wurtzite aluminum nitride, $\mathrm{Ga_{Al}}$-$\mathrm{O_{N}}$ complex, charge 0, spin 1/2, about Cs symmetry, nucleus: N with 4 Al at 1.89 to 1.90 Å, 3.6 Å from the atom with the most spin, mean of 2 alike | r2SCAN on HSE06 geometries (remark: this charge is never the stable one; in a test radical the isotropic part was over 25% off the all-electron value) | ¹⁴N isotropic hyperfine coupling constant: 6.42 MHz | nitrogen-14 anisotropic hyperfine parameter (A∥ − a)/2: 0.50 MHz